Simulation summary

| formula | space group | theory | result |
|---|---|---|---|
| Al2B3N4P | Imm2, #44 | PBEsol | lowest ω_opt(Γ) (< 0 if imaginary) 209.5 cm⁻¹ |
| Li2MgCl4 | Cmmm | WC | transverse elastic wave velocity in the polycrystal 2.827 km s⁻¹; Debye temperature (elastic) 346.2 K |
| Mn2FeC6As6 | P-31m, #162 | HISS | calculated VBM–CBM gap 0.80 eV |
| Pb2GeSiSe8 | C2/m, #12 | HSE06 | volume per atom 25.6 Å3/atom |